Task: estimate the DFT-r2SCAN result for O at the Σ7 (321)[-111] STGB of bcc Mo (one solute atom per 0.93 nm²) (remark: not checked against measurements).
Answer: bulk-to-free-surface segregation energy of an interstitial solute in Mo, solute left as cleaved (negative ⇒ segregation favoured) -3.87 eV

Q: What does DFT-r2SCAN give for H solute atom at a CSL interface of Mo(110) and Ru(0001) (one solute atom per 1.05 nm², matched at 15:16 surface cells, rotated by 24.7°, Ru strained by 3% and 0.9%) (remark: not checked against measurements; an idealized interface, with no sites tried inside the Ru)?
A: The free-surface segregation energy from an interstitial site in bulk Mo (negative if bound) (solute on the Ru fracture surface) is -1.28 eV.